Simulation summary

- CdTe: SCAN computed band gap 1.01 eV; vs measured: band gap 1.4 eV (zincblende)
- Ho2Co3Si5 (Ibam): PBE lattice constant a 9.488 Å, lattice constant b 11.28 Å, lattice constant c 5.508 Å
- Sn3N4 (P63/m), at 20 GPa, starting from the P63/m structure: PBEsol lattice constant a 8.374 Å, lattice constant c 3.339 Å, density 6.751 g/cm³, mean distance to the nearest neighbour 1.957 Å, shortest distance from Sn to another atom 1.952 Å; vs measured: Sn3N4 (γ, spinel, Fd-3m) at ambient pressure: density 7.42 g/cm³
- ZnSiN2 (R-3m): optB88-vdW lowest optical phonon at the zone centre (negative if imaginary) 93.79 cm⁻¹